DFT (r2SCAN) gives orthorhombic AsP<sub>2</sub> (space group Cmc2<sub>1</sub>) a magnetic moment of 0.0 μ_B/atom.
r2SCAN+rVV10 predicts that LiSnP (space group P63mc) has a magnetic moment of 0.0 μ_B/atom.
DFT (r2SCAN) gives LiBaAl3N4 (space group I41/a) a magnetic moment of 0.0 μ_B/atom.
DFT (r2SCAN) predicts that orthorhombic CoIrN<sub>4</sub>I<sub>3</sub> (space group Cmmm) has a magnetic moment of 0.0 μ_B/atom.
r2SCANh gives rhombohedral Zn<sub>5</sub>Sn<sub>4</sub>Ta<sub>2</sub>O<sub>18</sub> (space group R-3) a magnetic moment of 0.0 μ_B/atom.
DFT (r2SCAN) predicts that ScHf7N10 (space group Pm) has a magnetic moment of 0.0 μ_B/atom.
DFT (r2SCAN) gives orthorhombic LaRhGeO<sub>5</sub> (space group Pbam) a magnetic moment of 0.0 μ_B/atom.
DFT (r2SCAN) predicts that orthorhombic CdTeO<sub>4</sub> (space group Pbcn) has a magnetic moment of 0.0 μ_B/atom.
r2SCAN+rVV10 predicts that PbF2 (space group Fm-3m) has a magnetic moment of 0.0 μ_B/atom.
hybrid DFT (HSE06) predicts that monoclinic ZnGeO<sub>3</sub> (space group C2/c) has a magnetic moment of 0.0 μ_B/atom.
DFT (r2SCAN) gives cubic SnGe<sub>19</sub>Si<sub>12</sub> (space group I-43m) a magnetic moment of 0.0 μ_B/atom.
DFT (r2SCAN) predicts that TaNbN2 (space group Imm2) has a magnetic moment of 0.0 μ_B/atom.